Computed values

HLE17 run on BiSbGa2O6 [Cm] finished: harmonic mean of the directional hole effective masses = 1.714 mₑ
HISS run on Cs2PdTe2 [Pbam, orthorhombic] finished: harmonic mean of the directional hole effective masses = 1.739 mₑ, Voigt–Reuss–Hill shear modulus = 6.15 GPa, VRH-averaged elastic modulus E = 16.93 GPa, Hill-averaged Poisson ratio = 0.376, longitudinal wave velocity of the polycrystalline aggregate = 2.379 km/s, transverse acoustic velocity vT in polycrystalline form = 1.061 km/s
r²SCAN run on CsKAgSb [Ama2, orthorhombic] (remark: doubtful) finished: harmonic mean of the directional hole effective masses = 1.885 mₑ
MS-PBEl run on YLuO3 [R3c, rhombohedral] (remark: doubtful) finished: harmonic mean of the directional hole effective masses = 2.425 mₑ
OFR2 run on TiSi3C4 [Cm, monoclinic] finished: harmonic mean of the directional hole effective masses = 1.203 mₑ
r²SCAN run on MgBeSe2 [Cm, monoclinic] finished: harmonic mean of the directional hole effective masses = 0.518 mₑ
HSE06 run on InTaO3 [C2/m] (remark: doubtful) finished: harmonic mean of the directional hole effective masses = 1.501 mₑ
mBEEF run on Rb4BeP2 [R-3m, rhombohedral] finished: harmonic mean of the directional hole effective masses = 2.218 mₑ
r²SCAN run on ordered BaSi0.75Ge0.25N2 [P-4, tetragonal] finished: harmonic mean of the directional hole effective masses = 0.867 mₑ, median of the energy distribution of optical transitions = 7.302 eV
r²SCAN run on CuAg3Bi2O6 [Pc, monoclinic] (remark: doubtful) finished: harmonic mean of the directional hole effective masses = 1.988 mₑ
PBEsol run on InAl5P2BiAs3 [P1, triclinic] (remark: doubtful) finished: harmonic mean of the directional hole effective masses = 0.191 mₑ
rVV10 run on ScInS3 [Cmc2_1, orthorhombic], atomically thin sheet, number of layers: 1 finished: harmonic mean of the directional hole effective masses = 0.414 mₑ
SCAN run on ordered Ga0.25Al0.75Sb0.25P0.25As0.5 [Amm2, orthorhombic] (remark: doubtful: the cell isn't fully relaxed) finished: harmonic mean of the directional hole effective masses = 0.183 mₑ, energy relative to the composition-weighted average of GaAl3P2As2 and GaAl3Sb2As2 in their Amm2 forms = 9.662 meV/atom
vdW-DF-C09 run on ordered CdS0.25Se0.5Te0.25 [Amm2, orthorhombic] (remark: doubtful: the gap is so narrow that the bands may be inverted) finished: harmonic mean of the directional hole effective masses = 0.143 mₑ
r²SCAN run on Ba2CaGa2P4 [C2/m] (remark: doubtful) finished: harmonic mean of the directional hole effective masses = 0.373 mₑ
r2SCAN+D4 run on Cs2Cd2OSe2 [C2/m, monoclinic] finished: harmonic mean of the directional hole effective masses = 0.739 mₑ
PBEsol run on In2SnGeO7 [Cm, monoclinic] finished: harmonic mean of the directional hole effective masses = 2.082 mₑ, energy relative to the composition-weighted average of In2Ge2O7 and In2Sn2O7 in their C2/m forms = -6.768 meV/atom
OFR2 run on ordered Mg2Si0.5Ge0.5O4 [Pmc2_1, orthorhombic] finished: harmonic mean of the directional hole effective masses = 2.185 mₑ
PBEsol run on ordered Cd0.2Zn0.8Se0.6Te0.4 [Imm2, orthorhombic] finished: harmonic mean of the directional hole effective masses = 0.182 mₑ, Voigt–Reuss–Hill shear modulus = 22.92 GPa, VRH-averaged elastic modulus E = 60.49 GPa, Hill-averaged Poisson ratio = 0.320, longitudinal wave velocity of the polycrystalline aggregate = 3.929 km/s
HSE06 run on ordered ZnSe0.5Te0.5 [I-42d, tetragonal] finished: harmonic mean of the directional hole effective masses = 0.323 mₑ
HSE06 run on ordered Ga0.75Al0.25P0.5As0.5 [Pm, monoclinic] finished: harmonic mean of the directional hole effective masses = 0.250 mₑ
vdW-DF2 run on TlAuI6 [C2/m, monoclinic] finished: harmonic mean of the directional hole effective masses = 1.055 mₑ
rev-vdW-DF2 run on ordered MoS0.5Te1.5 [Pmn2_1, orthorhombic] finished: harmonic mean of the directional hole effective masses = 1.769 mₑ
MVS run on SrPbScBiO6 [R3, rhombohedral] finished: harmonic mean of the directional hole effective masses = 1.429 mₑ